Computed values

formula	symmetry	system	theory	calculated band-gap energy [eV]
PbHgZn2S4	R3m, #160	-	DD-RSH-CAM+SOC	1.69
ScInAl2N4	C2/m	+1.6% biaxial strain in the (100) plane	HSE	3.12